{"compound": "ReHfSi", "space_group": "P-62m", "system": "r2SCAN structure", "method": "LAK", "ballistic conductance per area (across the (0001) plane) [×10¹⁵ S/m²]": 0.295, "ballistic conductance per area (across the (10-10) plane) [×10¹⁵ S/m²]": 0.143, "ballistic conductance per area (across the (11-20) plane) [×10¹⁵ S/m²]": 0.149, "ballistic conductance per area (across the (10-11) plane) [×10¹⁵ S/m²]": 0.273}